Computed values

* α-In<sub>2</sub>Se<sub>3</sub>-structured AlGaSSe<sub>2</sub> monolayer ordered Se-Al-S-Ga-Se from its bottom face, relaxation started from the polar configuration with the tetrahedral metal site below the octahedral one: r2SCAN+rVV10 (remark: not checked against measurements; the polar form has no barrier to reversal; another form is lower than the polar one) thickness between its outer atomic planes 6.06 Å, height of the middle anion above the metals' mean 0.318 Å, out-of-plane 2D polarization (positive upward) -12.78 pC/m, electrostatic potential step (vacuum above minus below) -1.443 V